YPd2Al (P63/mmc), +2% biaxial strain in the (0001) plane / DFT-PBEsol / DOS near E_F (about ±0.2 eV): 0.557 states/eV per atom / average in-plane stress (σ_xx + σ_yy)/2 (tensile > 0): 3.955 GPa
orthorhombic AgCrF5 (Immm), no spin / DFT (LDA) (remark: doubtful: it includes the strain energy of another functional's geometry) / energy referenced to the state obtained from a ferromagnetic (FM) initial guess: 610.9 meV per Cr atom
tetragonal MgCdSi2As4 (I-4) / DFT-r2SCAN / Debye temperature (elastic): 323.0 K
orthorhombic CrRu3 (Imm2) / DFT-r2SCAN / atomic volume: 13.1 Å3/atom
MgMnSi (P4/nmm) / SevenNet-0 (machine-learned potential) (remark: doubtful: it relaxed to a cell whose proportions differ from the given one's by over 8%) / bulk modulus B: 77 GPa
monoclinic Pd5Si2 (C2/c) / r2SCAN-L / DOS near E_F (about ±0.4 eV): 0.325 states/eV per atom
triclinic C20H16Cl4Cu4N4 (P-1) / r2SCAN+rVV10 (remark: doubtful: it includes the strain energy of another functional's geometry) / E_f: -0.14 eV per atom
tetragonal Y5OSe4 (I4/m) / DFT-HSE06 / calculated band-gap energy: 0.00 eV
KNi2S2 (I4/mmm) / SevenNet-l3i5 (machine-learned potential) / bulk modulus B: 19 GPa
monoclinic La4TiPS2 (P2/m) / DFT-PBEsol / E_f: -1.15 eV per atom
Ge5STe4 (R-3m) / DFT-PBEsol / 50th-percentile optical transition energy: 1.202 eV
K2PdH6 (Fm-3m) / DFT (LDA) / atomic volume: 13.7 Å3/atom
cubic Ti3Cu (Pm-3m), +0.5% biaxial strain in the (110) plane / rSCAN / DOS near E_F (about ±0.2 eV): 1.558 states/eV per atom / average band velocity magnitude at E_F: 1.658 10⁵ m/s
LaFCl2 (P63/mmc) / LDA (VWN) / calculated E_g (direct): 4.125 eV
CdI2-type nickel dioxide / rVV10 (remark: doubtful: it relaxed to a cell whose proportions differ from the given one's by over 8%) / electron effective mass: 0.74 m_0
Sc3Ga2Al2N7 (R3m), on the lattice of Sc3In2Al2N7 / DFT-HSE06 / calculated band-gap energy: 1.88 eV
tetragonal ScGeTaO6 (P4_2nm) / SevenNet-0 (machine-learned potential) / C44: 88.51 GPa / Poisson's ratio (Hill): 0.288 / isotropic aggregate V_P: 7.066 km/s / transverse elastic wave velocity in the polycrystal: 3.853 km/s / Debye temperature (elastic): 569.6 K
ReWS3Se (P3m1) / rVV10 (remark: without LO-TO splitting) / top zone-centre optical mode: 395 1/cm
tetragonal Al4BAs5 (I-4m2) / DFT-HSE06 / electron effective mass: 0.37 m_0
Ba4CuAgAu2O8 (I4/mmm), at 5 GPa / DFT-PBEsol / atomic volume: 16.2 Å3/atom
YZnPTe (R-3m) / rev-vdW-DF2 / atomic volume: 25.0 Å3/atom
CsCl-type cesium bromide, -2.4% biaxial strain in the (110) plane, other dimensions held / vdW-DF2 / electron effective mass: 0.31 m_0
rhombohedral Na5AgAs2 (R-3m) / DFT-PBEsol / bulk modulus B: 28 GPa
Ca2Au3Ga (R-3m) / DFT-HSE06 / atomic volume: 21.0 Å3/atom
BaAu2SiS3Se (C2), C2 order with 40% unlike pairs / BEEF-vdW / calculated band-gap energy: 1.18 eV
trigonal Nb2W4Mo3 (P-3m1) / SevenNet-0 (machine-learned potential) / C44: 38.67 GPa / Poisson's ratio (Hill): 0.430 / isotropic aggregate V_P: 4.855 km/s / transverse elastic wave velocity in the polycrystal: 1.700 km/s / Debye temperature (elastic): 225.8 K
trigonal Ti2Ni4ZnAl (P-3m1), -1.2% uniaxial strain along [1-100] / DFT-r2SCAN / DOS near E_F (about ±0.2 eV): 0.751 states/eV per atom / energy relative to the unstrained structure: 1.110 meV/atom / σ (uniaxial, tension positive): -2.237 GPa
Sr2Ti2P2OF2 (I4/mmm) / SevenNet-0 (machine-learned potential) / Hill-averaged shear modulus G_H: 39.59 GPa / VRH-averaged elastic modulus E: 102.8 GPa / C11: 205.3 GPa / C12: 63.28 GPa / C13: 51.09 GPa / C33: 90.11 GPa
tetragonal ScAg2O4 (I4_1/a), +1.5% uniaxial strain along [001], other dimensions held / DFT (LDA) (remark: doubtful: the average over energy may be far from the value at the Fermi level itself, and can even change the other way) / DOS near E_F (about ±0.4 eV): 0.519 states/eV per atom
beta-molybdenum monoboride, +1.6% uniaxial strain along [010] / DFT-HSE06 / energy relative to the unstrained structure: 3.568 meV/atom / σ (uniaxial, tension positive): 7.127 GPa
tetragonal CuIn5 (P4/mmm), -1.5% biaxial strain in the (100) plane / r2SCAN+D3(BJ)-ATM / atomic volume: 22.5 Å3/atom
Sn5SSe3Te (I4mm), at 1.5 GPa / DFT-r2SCAN / relative volume change: -3.480 %